DFT results

We ran r²SCAN+D3(BJ) on a free-standing 2D crystal of GeS2Se2Sn (No. 6) (2-layer stack) and found that its average distance from each atom to its closest neighbor is 2.510 Å, its vertical distance between the top and bottom atoms is 9.048 Å and its average interlayer distance d is 6.056 Å. We ran DFT-PBEsol on a (10-10) slab of Al3Pt2 (No. 164) (7.3 Å thick layer) and found that its average distance from each atom to its closest neighbor is 2.464 Å, its geometric slab thickness excluding atomic radii is 5.815 Å and its smallest interatomic separation is 2.424 Å.